In experiments on AlSb (cubic, F-43m), the formation enthalpy is -50.2 kJ/mol (298 K). Within AM05, wurtzite AlSb (remark: doubtful: it includes the strain energy of another functional's geometry) is found to have an E_form of -0.10 eV per atom.
Within PBE, a two-dimensional crystal of Sb2Te3 (with -2% equibiaxial strain applied in the sheet plane) is found to have an ionization potential of 4.84 eV.
When SnCdAs2 (chalcopyrite, I-42d) is measured, the density is 5.72 g/cm³. SnCdAs2 (R-3m) was studied in r²SCAN, where its unit cell dimension a equals 3.992 Å, its c-axis lattice parameter equals 19.86 Å, its volumetric mass density equals 6.926 g/cc, its average distance from each atom to its closest neighbor equals 2.827 Å and its separation of the closest pair of atoms equals 2.816 Å.
Within PBEsol, the Al2GaInP4 (010) surface (Cm) (d_slab = 9.8 Å) is found to have an ionization potential of 5.49 eV.